At the r2SCAN on HSE06 geometries level, Be on Si's site next to N on C's site in 4H-SiC (space group P63mc) (4H polytype, charge 0, spin 1/2, on the hexagonal site of C and the hexagonal site of Si, about Cs symmetry, nucleus: Si with 4 C at 1.86 to 1.89 Å, 1.86 Å from the atom with the most spin) (remark: the isotropic part lacks core polarization) shows a ²⁹Si isotropic hyperfine coupling constant of 22.6 MHz and an anisotropic ²⁹Si hyperfine constant b (A∥ = a + 2b) of 0.40 MHz.